Computed values

crystal & symmetry & system & method & remark & result \\
\hline
indium orthotantalate & No. 1 & - & PBEsol & doubtful & hole mass (harmonic mean over directions) 6.106 m_e \\
CdI$_6$K$_2$Sn & No. 146 & (0001) biaxial strain, ε = -1% & GLLB-SC & - & hole mass (harmonic mean over directions) 0.780 m_e \\
InGaO3 & P61 & -3% uniaxial strain along [0001] & r2SCAN & doubtful & hole mass (harmonic mean over directions) 5.060 m_e \\
C$_{18}$H$_{16}$Cl$_2$N$_4$Pd & No. 2 & P = 0.5 GPa & EV93 & doubtful & hole mass (harmonic mean over directions) 8.999 m_e \\
ordered Cs$_{0.5}$Rb$_{1.5}$S & No. 115 & - & PBEsol & - & hole mass (harmonic mean over directions) 2.097 m_e; shear modulus (Hill average) 7.27 GPa; Young's modulus (Hill average) 19.10 GPa; elastic constant C11 26.46 GPa; elastic constant C12 14.38 GPa \\
BaGa$_2$Se$_4$ & No. 66 & (010) biaxial strain, ε = +1.5% & r2SCAN & - & hole mass (harmonic mean over directions) 0.641 m_e; energy relative to the unstrained cell 2.559 meV/atom; mean in-plane stress, positive in tension 0.950 GPa \\
C$_{10}$H$_{10}$Br$_6$IN$_2$P & No. 12 & - & LDA & doubtful & hole mass (harmonic mean over directions) 1.289 m_e \\
Cl$_2$H$_5$N & No. 44 & +3.6% shear deformation between [010] and [001] & rev-vdW-DF2 & doubtful & hole mass (harmonic mean over directions) 4.290 m_e \\